Simulation summary

Formula, Symmetry, System, Theory, Remark, Result
NiCp2 adsorbed on bare Ru(0001), -, "molecular adsorption, coverage 0.99 nm⁻²", r2SCAN+rVV10, "partly dissociated, with a bond stretched by over 18%", sum of the net atomic Bader charges over the adsorbate -0.67 e; Φ(with adsorbate) − Φ(without adsorbate) -1.43 eV; size of the Hirshfeld-partitioned spin moment on the adsorbed species 0.00 μ_B
a-Al2O3 functionalized with OH at 7.2 groups/nm², -, "surface O atom (bonded to H and 2 Al; donating an H bond to O; 2.5 Å below the adsorbate-free surface's top heavy atom) beside intact adsorbed TaF5, θ = 0.90 nm⁻²", HSE06 ΔSCF on r2SCAN+rVV10 geometries, "its lab check passed, but had no case like this; one small patch, and a learned potential made the glass; the surface is metastable, as it has a lower form; a bond of the surface opens", "O 1s binding energy (referenced to the vacuum level of the adsorbate-free surface, calibrated to one measured line) 538.22 eV; O 1s binding energy shift relative to the substrate peak 2.23 eV"
S/Mo(110) with 1.2 S atoms nm⁻² adsorbed on the originally clean surface, -, "reaction H2S(g) → S(surface) + H2(g), surface unit cell of 0.84 nm²", rev-vdW-DF2//r2SCAN+rVV10, r2SCAN+rVV10 missed its lab check, "avg. reaction energy, zero to current coverage -2.99 eV"
cubic Y4RuCd, F-43m, crystal structure from r2SCAN, PBEsol, -, ρ₀λ figure of merit in the constant-mean-free-path approximation 61.9 ×10⁻¹⁶ Ω m²
normal-density SiO2 continuous random network generated by bond switching, -, "one H2 molecule, most stable location in one simulation box, center-to-nearest-atom distance in undisturbed glass: 2.83 Å, shortest contact: H···O 2.53 Å", r2SCAN+rVV10, not checked against measurements; the glass is a bond-switching model, "solution energy E_sol (gas-phase reference, negative = bound) -0.12 eV; ZPE term in the dissolution energy 0.06 eV"
wurtzite GaN with 4.17% Zn and 4.17% Ge on the cation sublattice, -, "zero stress, single Ga44Zn2Ge2N48 SQS, monodomain state", HSE06, not checked against measurements, "33 component of the piezoelectric stress tensor e 0.76 C/m2; 31 component of the piezoelectric stress tensor e -0.41 C/m2; 15 component of the piezoelectric stress tensor e -0.29 C/m2; thin-film piezoelectric stress constant e31,f (clamped) -0.60 C/m2"
WSi2, I4/mmm, "C11b structure, under a constant hydrostatic pressure of 8 GPa, in tension along [001], other stresses relaxed, stress and strain counted from the hydrostatic state", r2SCAN, -, W-Si bond length (most elongated bond of this type) under a tensile strain of 0% 2.585 angstrom; W-Si bond length (most elongated bond of this type) under a tensile strain of 1% 2.612 angstrom; W-Si bond length (most elongated bond of this type) under a tensile strain of 2.5% 2.652 angstrom; W-Si bond length (most elongated bond of this type) under a tensile strain of 5% 2.722 angstrom; W-Si bond length (most elongated bond of this type) under a tensile strain of 7.5% 2.793 angstrom
unsupported (011) nanosheet comprising 6 cationic layers of orthorhombic Pca21-HfO2, -, "P along c, 1 F⁻ adsorbed on the P+ surface and 1 F substituting for O on the P− surface per 37 Å²", LDA on r2SCAN+rVV10 geometries, not checked against measurements, "surface energy per unit area (mean of both faces, relative to the crystal and free HF and H2O at 0 K) 1.14 J m⁻²; relative energy (references: monoclinic P21/c bulk, free HF and free H2O, 0 K) 489.9 meV per cation; polymorph energy of the bulk from which the slab was cut, measured from the monoclinic (P21/c) bulk 48.6 meV per cation; reaction energy ΔEr of the bare film with HF, releasing H2O, per pair of charges placed on the faces (negative if exothermic) -4.396 eV; vacuum level offset ΔE_vac (positive polar face minus negative polar face) 1.80 eV"
(0001)-oriented β-Si3N4 with 6.0 NH2 and 6.0 NH surface species per nm², -, "band of the N-C stretch of CH2 bonded to C and N (mixed with the N-C stretch of CH3 bonded to N; rock of CH3 bonded to C; 2 modes per cell) at the reacting site after the step N-H* + Hf(NEtMe)4 → N-Hf(NEtMe)3* + HNEtMe, 1.5 nm² supercell", r2SCAN+rVV10, such values missed their lab check in r2SCAN+rVV10; the product may have lower forms, harmonic wave number of the lowest-energy mode in the band 1154 cm^-1; harmonic wavenumber of the highest mode in the band 1165 cm^-1; harmonic wavenumber ν̃ probed by a surface-normal electric field 1165 cm^-1; harmonic frequency ω as probed by a surface-parallel IR field 1154 cm^-1
α-AlF3(01-12) with one added AlF3 unit, -, "reaction Al(NMe3)2* + 3 F* → AlF3(NMe3)2(g) at the added Al atom (originally bonded to 5 F), 1.92 nm² cell", r2SCAN+rVV10, not checked against measurements; a state may be metastable, desorption energy of the etching product 2.62 eV
m-ZrO2, -, "Ti incorporated on the Zr sublattice (Ti(Zr)), charge +1, spin 1/2, about C1 symmetry, nucleus: O with 3 Zr at 2.16 to 2.24 Å and 1 Ti at 2.29 Å, 2.85 Å from the atom with the most spin", PBEsol on HSE06 geometries, "a lower, rearranged state exists", isotropic part of the ¹⁷O hyperfine tensor -0.98 MHz; anisotropic ¹⁷O hyperfine coupling constant b (A∥ = a + 2b) -2.99 MHz; oxygen-17 quadrupole coupling constant (QCC) -1.49 MHz; Voronoi spin population of the atom 0.017 electrons
cubic Ag, Fm-3m, "free-standing (111) slab, 0.71 nm thick,, 3 monolayers, 300 K, transport along [1-21]", PBEsol on rescaled r2SCAN geometries, not checked against measurements, "G_ball/W 8.27 G₀/nm; G_ballistic/A 0.913 ×10¹⁵ S/m²; ballistic conductance per area normalized to the bulk value 1.03; bulk-normalized conductivity (CRTA, same τ as bulk) 1.00"
"amorphous mixed oxide of indium, gallium and zinc in the atomic proportions 10:1:1", -, "O atom (bonded to 3 In; 2.92 Å from the defect) at an O vacancy (charge +2; the missing O was bonded to 4 In; nearest metals In at 2.1 Å, In at 2.4 Å, In at 2.6 Å, In at 2.6 Å and Zn at 3.4 Å)", LAK on r2SCAN geometries, such values missed their lab check; a learned potential made the glass, ¹⁷O quadrupole coupling constant (C_Q) 3.93 MHz
cubic Cu, Fm-3m, "interstitial H atom (H(i)), lowest-energy structure on the migration pathway", r2SCAN, the same calculation in PBEsol missed its lab check, "elastic dipole P, with Pij = P δij (positive for expansion of the host) 2.6 eV"
hexagonal SnTa3S6, P6_3/mcm, crystal structure from r2SCAN, LAK + Boltzmann transport with a constant mean free path, the same calculation in r2SCAN missed its lab check; so anisotropic that a polycrystal's value can lie far from the mean, "ordinary RH at 295 K (H ∥ a, low-field limit, negative if electron-like) 10.5 ×10⁻¹⁰ m³/C; ordinary Hall resistivity per unit field ρH/B at 295 K for weak B along c (negative for electron-like conduction) 15.9 ×10⁻¹⁰ m³/C; direction-averaged ordinary low-field Hall coefficient RH at 295 K (negative for electrons) 12.3 ×10⁻¹⁰ m³/C"
D019 Al3Y, P6_3/mmc, crystal structure from r2SCAN, HSE06 + Boltzmann transport with a constant relaxation time, the same calculation in r2SCAN missed its lab check on Hall coefficients for a constant mean free path; so anisotropic that a polycrystal's value can lie far from the mean, "ordinary RH at 295 K (H ∥ a, low-field limit, negative if electron-like) 4.15 ×10⁻¹⁰ m³/C; ordinary Hall resistivity per unit field ρH/B at 295 K for weak B along c (negative for electron-like conduction) 2.10 ×10⁻¹⁰ m³/C; direction-averaged ordinary low-field Hall coefficient RH at 295 K (negative for electrons) 3.47 ×10⁻¹⁰ m³/C"